Calculated properties

- Cs2SN2 [R-3m]: DFT-r2SCAN (remark: without LO-TO splitting) top zone-centre optical mode 2330 1/cm